Compound, System, Theory, Remark, Mean cation q_Bader (cation layer 1 from the higher-E_vac face) [e], Mean cation q_Bader (cation layer 2 from the higher-E_vac face) [e], Mean cation q_Bader (cation layer 3 from the higher-E_vac face) [e], Mean cation q_Bader (cation layer 4 from the higher-E_vac face) [e], Mean cation q_Bader (cation layer 5 from the higher-E_vac face) [e], Mean cation q_Bader (cation layer 6 from the higher-E_vac face) [e]
a free-standing (011) film of 8 cation layers cut from monoclinic (P21/c) Hf0.5Zr0.5O2, "Hf and Zr in alternate planes, with 1 × (O replaced by NH) on each face per 38 Å² cell", r2SCAN+rVV10, not checked against measurements; sensitive to the arrangement of H, 2.57, 2.63, 2.66, 2.66, 2.66, 2.66